Computed values

Calculations on Cd3PbS2Se2 (Pm) with PET-OMat-S (machine-learned potential) yield a Hill-averaged shear modulus GH of 6.88 GPa, a Young's modulus E in the Hill approximation of 19.57 GPa, a Hill-averaged Poisson ratio of 0.423, a polycrystalline longitudinal sound velocity of 3.139 km s⁻¹, a vt (polycrystal) of 1.146 km s⁻¹ and a Debye temperature derived from elastic moduli of 124.2 K. Calculations on LuRe2SiC (Cmcm) with SevenNet-l3i5 (machine-learned potential) yield a Hill-averaged shear modulus GH of 45.64 GPa, a Young's modulus E in the Hill approximation of 127.7 GPa, a Hill-averaged Poisson ratio of 0.400, a polycrystalline longitudinal sound velocity of 4.644 km s⁻¹, a vt (polycrystal) of 1.900 km s⁻¹ and a Debye temperature derived from elastic moduli of 257.2 K.